Q: What does HSE06 give for TiSn4O10(-112) surface (space group P-1, no. 2) (terminated by 5 O, with Ti2Sn8O10 beneath, from the bulk band edges)?
A: The conduction band minimum below the vacuum level is 5.30 eV.

Task: estimate the r2SCAN+rVV10 with HSE06 band edges result for a substitutional Br impurity at the Se site in In2Se3 (space group Imm2, no. 44) (site 2a: 0 0 0.28).
Answer: (0/+1) thermodynamic transition level above the valence band edge 1.12 eV and donor ionization energy (0/+1) 0.01 eV

Task: estimate the r2SCAN result for the (1-11) surface of CuRuF6 (space group P-1) (ending in half a plane of F over 2 F and CuRu).
Answer: computed forbidden gap width at the crystal surface 0.26 eV

Task: estimate the r2SCAN result for the (001) surface of Ba2SrO3 (space group Immm) (ending in Ba over O).
Answer: specific surface energy 0.79 J/m2

Task: estimate the r2SCAN result for NiAs-type PtSb (space group P6_3/mmc, no. 194).
Answer: shortest Pt–Pt distance 2.76 Å and minimum platinum–antimony bond distance d_min 2.78 Å

Task: estimate the r2SCAN with HSE06 band edges result for a substitutional Li impurity at the Mg site in Mg2Pt3O8 (space group C2/m, no. 12) (μi fixed by the host's decomposition phases) (remark: further charges may be stable).
Answer: E_form (EF at midgap) 0.10 eV

Task: estimate the r2SCAN result for a dilute Al dopant in HfNi4P2 (space group P4_2/mnm, no. 136) (remark: it replaces Ni).
Answer: solution energy at the solubility limit 0.71 eV and volume difference relative to the pure host 4.2 Å³ per solute atom

Task: estimate the HSE06 result for the (110) surface of Sr2Al2O5 (space group Ima2) (ending in half a plane of Al over SrO, from the bulk band edges).
Answer: conduction band minimum below the vacuum level 0.02 eV

Task: estimate the r2SCAN result for the (210) surface of RbH2PO2 (space group Pnma) (ending in H over O, from the bulk band edges).
Answer: VBM depth below vacuum 6.38 eV

Q: What does r2SCAN+rVV10 give for a randomly mixed alloy of PbSe0.114Te0.886 (space group Fm-3m, no. 225)?
A: The ΔEf is -0.50 eV per atom.

Q: What does r2SCAN+rVV10 with HSE06 band edges give for a P vacancy in K2AuP (space group Cmcm, no. 63)?
A: The (0/+1) thermodynamic transition level above the valence band edge is 1.46 eV and the donor ionization energy (0/+1) is 0.03 eV.

Q: What does r2SCAN+rVV10 give for the (103) surface of Ag3InGa2Se6 (space group I-4) (ending in 2 Se over Se and 3 Ga and, on the other side, ending in 3 Ag over 2 Se)?
A: The averaged surface energy E_surf is 0.48 J/m2 and the mean tensile surface stress averaged over in-plane directions is 0.1 N/m.